First-principles data

trigonal NbWIrO9 in P3m1
functional: vdW-DF2
density of states within about 0.4 eV of the Fermi energy: 0.380 states/eV per atom

Rb2Li2SrP2 in R-3m
functional: revPBE0
theoretical band gap: 0.0 eV

orthorhombic Zr6Cr3CuIr2 in Cmmm
functional: r2SCAN+rVV10
total magnetic moment per atom: 0.3 μ_B/atom

tetragonal Mn2Ni3Ag in P4/mmm
functional: PET-OMat-S (machine-learned potential)
bulk modulus K: 141 GPa

orthorhombic Ge2As2O in Cmc21
functional: DFT-HSE06
theoretical band gap: 1.5 eV

orthorhombic Ca2Zn4AlGa3 in C222
functional: DFT (LDA)
density of states within about 0.4 eV of the Fermi energy: 0.334 states/eV per atom
excess enthalpy over a mechanical mixture of I4/mmm CaZn2Al2 and I4/mmm CaZn2Ga2: -2.189 meV atom⁻¹

In3AlNAs3 in Cm
functional: MACE-MPA-0 (machine-learned potential)
remark: without LO-TO splitting
top zone-centre optical mode: 571 1/cm

trigonal Mg2PbS3 in P-3m1
functional: HISS
theoretical band gap: 2.0 eV

Rb2Ag2TiSe4 in C222
functional: DFT-HSE06
theoretical band gap: 2.2 eV

tetragonal NiAu3 in I4/mmm
functional: DFT-HSE06
remark: doubtful: it includes the strain energy of another functional's geometry
E − E(P4/mmm): 36.94 meV atom⁻¹

tetragonal SrLa2S2F4 in I4/mmm, (001) biaxial strain, ε = +1%
functional: AM05
E_strained − E_unstrained: 1.356 meV atom⁻¹
average in-plane normal stress (+ tensile, − compressive): 1.438 GPa

Cd4HgSeTe4 in I-4, -2.4% uniaxial strain along [110]
functional: TM
theoretical band gap: 0.5 eV